Computed values

AM05 predicts that zirconium replacing strontium (Zr_Sr) in strontium metasilicate (SrSiO3) in Pm-3m, no. 221 (site fraction 1/8) (remark: doubtful: it includes the strain energy of another functional's geometry) has a substitution energy of 4.5 eV. r²SCAN predicts that arsenic replacing nitrogen (As_N) (site 2 of 2) in calcium silicon nitride (CaSiN2) in Pna21, no. 33 (site fraction 1/16) has a substitution energy of 3.1 eV. HSE06 gives SrZn2Al5(100) in Immm, no. 71 (film thickness 10.4 Å) an electron work function of 3.8 eV. HSE06 predicts that a neutral indium monovacancy (V_In) (12-fold site) in HfCoIn5 in P4/mmm, no. 123 (vs. pure elements, 28 atoms/cell) (remark: doubtful: it includes the strain energy of another functional's geometry) has a formation energy of 0.2 eV. mBEEF predicts that Sc6AsS5 in C2/m has a theoretical electronic band gap of 0.0 eV. r2SCAN+D3(BJ) predicts that a sheet of Zr3TaS8 in R-3m (1 layer) has an energy of cleavage of 0.3 J m-2. HSE06+D3(BJ) gives a neutral native hafnium interstitial (Hf_i) in Hf2Sn2S5Se3 in P3m1, no. 156 (cell size N_atoms = 48) a theoretical energy gap between occupied and unoccupied states of 0.000 eV. r²SCAN predicts that a (001)-oriented slab of Mg2ZnO3 (~13 Å thick ({100} of the parent cubic lattice), outermost Zn replaced by Cd) has an E_vac − E_CBM of 2.3 eV. r²SCAN gives Ca3Ni2Ga3(010) in C2/m, no. 12 (film thickness 10.2 Å) a surface energy γ of 1.3 J m-2. r2SCAN+D3(BJ) predicts that SrAgZn in P-62m has a V/N of 24 Å³ per atom. PBEsol+SOC gives the (110) surface of CrMnRuSb in F-43m (4.3 Å film) (remark: doubtful: the cells may be in different spin or electronic states, so their differences needn't come from the stated change) a surface energy γ of 1.9 J m-2. r²SCAN predicts that Zr3C2(11-20) in R-3m, no. 166 (film thickness 5.0 Å) has a surface energy γ of 2.7 J m-2. PBEsol predicts that TlInF3 in I4/mmm, no. 139 has a theoretical direct band gap of 3.084 eV. HSE06 predicts that Cs2PdSb2(010) in Cmcm, no. 63 (film thickness 22.6 Å) has an average nearest-neighbour interatomic distance of 3.076 Å, a separation of the film's two opposite outermost atomic planes of 21.20 Å and a shortest nearest-neighbor distance of 2.670 Å. MACE-MPA-0 (machine-learned potential) predicts that zinc replacing gallium (Zn_Ga) (site 3 of 4) in Ga4AlP2Sb3 in R3m, no. 160 (site fraction 1/16) has a substitution energy of 0.1 eV. r²SCAN gives niobium replacing magnesium (Nb_Mg) in magnesium dicarbide (MgC2) in P42/mnm, no. 136 (site fraction 1/16) (remark: doubtful: the result may have an error that comes from the set-up or the analysis) a largest atomic spin magnetic moment of 0.503 μ_B.